Calculated properties

r²SCANh predicts that LiBa3LaSi2N6 (Cc) has a calculated smallest direct gap of 2.45 eV, a bandgap calculated with spin–orbit coupling (SOC) of 2.45 eV, a density of 5.09 g/cm³ and an energy above the lowest-energy combination of other phases of 43 meV/atom. DFT-r2SCAN predicts that the Mn-Fe-Ga compound MnFe14Ga (Cmmm) has a density of 7.87 g/cm³, an energy above the lowest-energy combination of other phases of 37 meV/atom, an atomisation energy per atom of 4.46 eV per atom and an electronic density of states at the Fermi level N(EF) of 0.71 per eV per atom. r²SCAN+rVV10 predicts that the calcium beryllium tin arsenide Ca2Be3SnAs4 (R-3m) has a mean specific surface energy of the Wulff polyhedron of 0.34 J/m2, a percentage area of the main crystallographic form in the equilibrium habit of 58 %, a degree of flatness of the equilibrium particle shape of 2.88, an elongation of the equilibrium crystal shape of 1, a sphericity (Wulff construction) of 0.71 and a formation energy of a 5 nm nanoparticle of -0.644 eV per atom. DFT-r2SCAN predicts that Heusler VFe2Si has a formation energy of -0.4 eV per atom. DFT-HSE06 gives Mn3(AsO4)2 (P21/c) (remark: the magnetic order is undecided) a net magnetization of 0.4 Bohr magnetons per atom. DFT-r2SCAN predicts that ordered CuGa0.5Al0.5S2 (I-4) has a formation energy of -0.8 eV per atom. DFT-HSE06 gives CeGeAsO6 (P312) a formation energy of -2.2 eV per atom. DFT-r2SCAN gives the erbium copper antimonide Er3Cu3Sb4 (I-43d) a formation energy of -0.8 eV per atom. Boltzmann transport at a constant relaxation time (r²SCAN's bands fitted to HSE06's, with spin-orbit coupling) predicts that the hafnium aluminum carbide HfAl4C4 (P-3m1) (temperature: 300, bands: hse06, doping: 20) has a S (n-type, 10²⁰ cm⁻³, 300 K, constant τ) of -150 uV/K, an electron m*_cond at n = 10²⁰ cm⁻³ and 300 K of 0.38 m0, an n-type Fermi surface complexity factor Nv*K* at 10²⁰ cm⁻³ and 300 K of 6.5, a maximum n-type power factor at 300 K (τ = 10 fs) of 17.4 μW/(cm K²), a doping-optimised n-type power factor along the most favourable axis at 300 K for a 10 fs scattering time of 26.1 μW/(cm K²) and an n-type PF_best/PF_worst at 300 K and the optimal doping for the best axis of 43.4. DFT-r2SCAN gives the Ti-Mo-Al compound Ti11Mo10Al59 (C2/m) a density of 4.18 g/cm³, an energy above the lowest-energy combination of other phases of 23 meV/atom, an atomisation energy per atom of 4.38 eV per atom and an electronic density of states at the Fermi level N(EF) of 0.36 per eV per atom. HSE06, as a correction to r²SCAN gives the (10-14) facet of Hf2PbGe9O24 (P-31m) a HSE06-calculated ionization energy (IE) of 9.03 eV and a HSE06 electron affinity of 5.98 eV. r²SCAN+rVV10 gives the strontium osmium silicide SrOsSi (P4/nmm) a formation energy of -0.4 eV per atom. r²SCAN, with faces that a learned potential relaxed and DFT didn't predicts that MnCu4Sn (F-43m) (face: (1 0 0)) has a nanoparticle formation energy ΔEf at a size of 5 nm, using slab models relaxed only with a machine-learned interatomic potential of 0.119 eV per atom. DFT-PBEsol predicts that the Ni-Zn-Ga compound Ni4Zn3Ga (I4/mmm) has a modulus of rigidity (G) of 69 GPa and a Young's modulus (Y) of 182 GPa. DFT-r2SCAN predicts that the W-Ru-Ir compound WRu2Ir (Ama2) has a V/N of 14 Å3/atom. DFT-r2SCAN predicts that the cesium lanthanum iridium silicide CsLa2Ir2Si7 (Cmcm) has a net magnetization of 0.0 Bohr magnetons per atom.